{"formula": "Al6Co", "sg": "C2/m", "xc": "r²SCAN", "electronic density of states near the Fermi level (within about 0.2 eV) [states/eV per atom]": 0.417}
{"formula": "Ni2Ga3", "sg": "P-3m1", "case": "(0001) surface, 14.8 Å film", "xc": "r²SCAN", "electronic density of states near the Fermi level (within about 0.2 eV) [states/eV per atom]": 0.246}
{"formula": "Heusler VMn2Al", "sg": "Fm-3m", "case": "(110) surface, 6.2 Å film", "xc": "r2SCAN+rVV10", "remark": "doubtful", "electronic density of states near the Fermi level (within about 0.2 eV) [states/eV per atom]": 0.577, "spin polarisation near the Fermi level [%]": -29.33, "largest atomic spin magnetic moment [μ_B]": 3.318}
{"formula": "NiPtSi2", "sg": "Pmc21", "xc": "PBE+rVV10L", "electronic density of states near the Fermi level (within about 0.2 eV) [states/eV per atom]": 0.231}
{"formula": "(11-20)-oriented Ag3Au surface", "sg": "R-3m", "case": "thickness t = 4.3 Å", "xc": "PBEsol", "remark": "doubtful", "electronic density of states near the Fermi level (within about 0.2 eV) [states/eV per atom]": 0.428}
{"formula": "(1 1 0)-oriented ordered PtGe0.5Si0.5 surface", "sg": "P4mm", "case": "thickness t = 7.3 Å", "xc": "PBE", "electronic density of states near the Fermi level (within about 0.2 eV) [states/eV per atom]": 0.272}
{"formula": "rhombohedral Sb", "sg": "R-3m", "case": "(11-20) surface, 13.1 Å film", "xc": "PBE", "remark": "doubtful", "electronic density of states near the Fermi level (within about 0.2 eV) [states/eV per atom]": 0.233}
{"formula": "yttrium monosulfide (YS)", "case": "(001)-oriented film, slab thickness of about 11 Å", "xc": "PBEsol", "electronic density of states near the Fermi level (within about 0.2 eV) [states/eV per atom]": 0.509}